{"compound": "fluorite CaF2", "system": "interstitial oxygen", "method": "DD-RSH-CAM", "nearest-neighbour distance dNN of O (neighbour: F), charge +2 [Å]": 1.34, "nearest-neighbour distance dNN of O (neighbour: F), charge +1 [Å]": 1.34, "nearest-neighbour distance dNN of O (neighbour: F), charge 0 [Å]": 2.35}